Simulation summary

compound; space group; functional; ε∞ (r2SCAN)
K2HgO2; I4/mmm; r2SCAN; 2.98